{"formula": "Pd", "sg": "Fm-3m", "case": "He trapped at a vacancy", "xc": "r2SCAN+rVV10 on rescaled r2SCAN geometries", "remark": "not checked against measurements; run without spin, though r2SCAN would give the crystal moments", "log10 of the vacancy-to-host-atom ratio at which half of the helium is trapped at 100 °C": -36.2, "log10 of the vacancy-to-host-atom ratio at which half of the helium is trapped at 400 °C": -19.6, "log10 of the vacancy-to-host-atom ratio at which half of the helium is trapped at 800 °C": -11.9}